Computed values

According to r2SCAN, IrPd2Pt9 (space group P4/mmm) has an interband contribution to ε_2 at 0.5 eV of 198, an interband contribution to ε_2 at 0.75 eV of 86, an interband contribution to ε_2 at 1 eV of 55, an interband contribution to ε_2 at 1.25 eV of 40, an interband contribution to ε_2 at 1.5 eV of 32 and an interband contribution to ε_2 at 2 eV of 22.
According to r²SCAN+rVV10, NiPdS4 (space group C2/c) has an interband contribution to ε_2 at 0.5 eV of 2.4, an interband contribution to ε_2 at 0.75 eV of 7.2, an interband contribution to ε_2 at 1 eV of 15, an interband contribution to ε_2 at 1.25 eV of 15, an interband contribution to ε_2 at 1.5 eV of 19 and an interband contribution to ε_2 at 2 eV of 8.9.
At the r2SCAN level, YSc2Pt (space group Immm) shows an interband contribution to ε_2 at 3 eV of 6.8 and an interband contribution to ε_2 at 5 eV of 7.5.
According to r2SCAN, ScRh3B4 (space group P6_3/m) has an interband contribution to ε_2 at 3 eV of 25 and an interband contribution to ε_2 at 5 eV of 9.4.
According to r2SCAN, SrCu3Al2 (space group Cmcm) has an interband contribution to ε_2 at 3 eV of 12 and an interband contribution to ε_2 at 5 eV of 4.8.
At the r2SCAN level, Th8In (space group I4/mmm) shows an interband contribution to ε_2 at 3 eV of 10 and an interband contribution to ε_2 at 5 eV of 5.8.
According to r2SCAN, Ti3FePd2Al3 (space group P-62m) has an interband contribution to ε_2 at 0.5 eV of 36, an interband contribution to ε_2 at 0.75 eV of 37, an interband contribution to ε_2 at 1 eV of 36, an interband contribution to ε_2 at 1.25 eV of 29, an interband contribution to ε_2 at 1.5 eV of 28 and an interband contribution to ε_2 at 2 eV of 22.
At the r2SCAN level, Ba3Cu2Ga2 (space group C2/m) shows an interband contribution to ε_2 at 3 eV of 6.1 and an interband contribution to ε_2 at 5 eV of 4.2.
At the r2SCAN level, Li4RuPdGa2 (space group P-4m2) shows an interband contribution to ε_2 at 0.5 eV of 78, an interband contribution to ε_2 at 0.75 eV of 58, an interband contribution to ε_2 at 1 eV of 40, an interband contribution to ε_2 at 1.25 eV of 30, an interband contribution to ε_2 at 1.5 eV of 21 and an interband contribution to ε_2 at 2 eV of 14.
According to r2SCAN, Sc5S2 (space group C2/c) has an interband contribution to ε_2 at 3 eV of 7.0 and an interband contribution to ε_2 at 5 eV of 6.1.
According to r²SCAN+rVV10, Eu4Sb2O (space group I4/mmm) has an interband contribution to ε_2 at 3 eV of 9.0 and an interband contribution to ε_2 at 5 eV of 7.1.
At the r2SCAN level, quaternary Heusler TaFeCoAl shows an interband contribution to ε_2 at 0.5 eV of 11, an interband contribution to ε_2 at 0.75 eV of 12, an interband contribution to ε_2 at 1 eV of 14, an interband contribution to ε_2 at 1.25 eV of 16, an interband contribution to ε_2 at 1.5 eV of 18 and an interband contribution to ε_2 at 2 eV of 16.